First-principles data

AsBi3Se3 [P21/m] | HSE06 with spin–orbit coupling | intrinsic Seebeck coefficient along the direction of highest electrical conductivity at 300 K 7 μV/K | intrinsic Seebeck coefficient along the direction of highest electrical conductivity at 600 K -3 μV/K | intrinsic Seebeck coefficient along the direction of highest electrical conductivity at 900 K -37 μV/K | Seebeck coeff. (intrinsic, 2nd most conductive direction, 300 K) -108 μV/K | Seebeck coeff. (intrinsic, 2nd most conductive direction, 600 K) -143 μV/K | Seebeck coeff. (intrinsic, 2nd most conductive direction, 900 K) -149 μV/K
BiRe2O6 [C2/c] | HSE06 with spin–orbit coupling | intrinsic Seebeck coefficient along the direction of highest electrical conductivity at 300 K -6 μV/K | intrinsic Seebeck coefficient along the direction of highest electrical conductivity at 600 K -4 μV/K | intrinsic Seebeck coefficient along the direction of highest electrical conductivity at 900 K 3 μV/K | Seebeck coeff. (intrinsic, 2nd most conductive direction, 300 K) -17 μV/K | Seebeck coeff. (intrinsic, 2nd most conductive direction, 600 K) -24 μV/K | Seebeck coeff. (intrinsic, 2nd most conductive direction, 900 K) -20 μV/K
In3GaP4 [P-43m] | r2SCAN with spin–orbit coupling | 900 K thermoelectric power (TEP) without doping -392 μV/K
CaSnSr [Pnma] | r2SCAN with spin–orbit coupling (remark: The undoped crystal's own electrons and holes change the coefficient by 10 μV/K or more up to 10¹⁸ per cm³ at 600 K and up to 10¹⁹ at 900 K, and the second set's often at heavier doping and lower temperature too. Those values, of which some even have their sign reversed, hang on the gap, and on giving electrons and holes the same relaxation time. r2SCAN usually makes a gap too narrow. HSE06 gives these bands a gap of 0.64 eV) | 300 K thermoelectric power (TEP) without doping -390 μV/K | 600 K thermoelectric power (TEP) without doping -270 μV/K | 900 K thermoelectric power (TEP) without doping -230 μV/K
S3Zr [P21/m] | r2SCAN with spin–orbit coupling | 900 K thermoelectric power (TEP) without doping -259 μV/K
Al3C3Lu [P63/mmc] | r2SCAN with spin–orbit coupling (remark: The undoped crystal's own electrons and holes change the coefficient by 10 μV/K or more up to 10¹⁹ per cm³ at 600 K and up to 10²⁰ at 900 K, and the second set's often at heavier doping and lower temperature too. Those values, of which some even have their sign reversed, hang on the gap, and on giving electrons and holes the same relaxation time. r2SCAN usually makes a gap too narrow. HSE06 gives these bands a gap of 0.70 eV) | intrinsic a-axis thermopower at 300 K -442 μV/K | intrinsic a-axis thermopower at 600 K -303 μV/K | intrinsic a-axis thermopower at 900 K -241 μV/K | thermoelectric power of the undoped crystal parallel to the c axis at 300 K 366 μV/K | thermoelectric power of the undoped crystal parallel to the c axis at 600 K 222 μV/K | thermoelectric power of the undoped crystal parallel to the c axis at 900 K 157 μV/K
FePtSn2Ta2 [I-42d] | r2SCAN with spin–orbit coupling (remark: The undoped crystal's own electrons and holes change the coefficient by 10 μV/K or more up to 10¹⁹ per cm³ at 900 K, and the second set's often at heavier doping and lower temperature too. Those values hang on the gap, and on giving electrons and holes the same relaxation time. HSE06 gives these bands a gap of 1.33 eV) | 600 K thermoelectric power (TEP) without doping -424 μV/K | 900 K thermoelectric power (TEP) without doping -222 μV/K
Cd3MgSe4 [P-43m] | r2SCAN with spin–orbit coupling | 900 K thermoelectric power (TEP) without doping -608 μV/K
RuAl2 [I4/mmm] | HSE06 with spin–orbit coupling | intrinsic a-axis thermopower at 300 K 390 μV/K | intrinsic a-axis thermopower at 600 K 212 μV/K | intrinsic a-axis thermopower at 900 K 158 μV/K | thermoelectric power of the undoped crystal parallel to the c axis at 300 K 599 μV/K | thermoelectric power of the undoped crystal parallel to the c axis at 600 K 310 μV/K | thermoelectric power of the undoped crystal parallel to the c axis at 900 K 222 μV/K
Ba3CrO6 [Cmc21] | HSE06 with spin–orbit coupling (remark: The electrons are so heavy that they may hop rather than move in bands, which the calculation assumes) | 900 K thermoelectric power (TEP) without doping 912 μV/K
As4CaIn2Sr2 [C2/m] | HSE06 with spin–orbit coupling | 600 K thermoelectric power (TEP) without doping -225 μV/K | 900 K thermoelectric power (TEP) without doping -159 μV/K
KPt2Se3 [R-3m] | HSE06 with spin–orbit coupling | intrinsic a-axis thermopower at 900 K -548 μV/K | thermoelectric power of the undoped crystal parallel to the c axis at 900 K -480 μV/K